Simulation summary

| formula | symmetry | functional | remark | result |
|---|---|---|---|---|
| CaPPt3 | P4/nmm, No. 129 | r2SCAN+rVV10 | - | net magnetic moment μ 0.00 μ_B/atom |
| NaNdO2 | I41/amd, No. 141 | HSE | 4f levels left out | calculated band gap Eg 5.01 eV |